Simulation summary

We ran hybrid DFT (HSE06) on a Mg_Ge center in α-quartz GeO2 [P3_121] (charge state +1, total spin 3/2, approximate point group C2) (remark: a lower, rearranged state exists; the ground state is unsure) and found that its sum of Ge atomic spin populations is -0.04 electrons, its sum of Mg atomic spin populations is -0.01 electrons and its sum of O atomic spin populations is 3.06 electrons. We ran hybrid DFT (HSE06) on a Mn_Ge center in diamond-cubic Ge (q = -1, S = 2, approximately Cs symmetry, experimental lattice) and found that its sum of Ge atomic spin populations is -0.48 electrons and its sum of Mn atomic spin populations is 4.48 electrons.